First-principles data

DFT (PBEsol) run on Mg₄Ag₅Sn in P4/mmm, #123 finished: mean atomic volume = 18.4 A^3/atom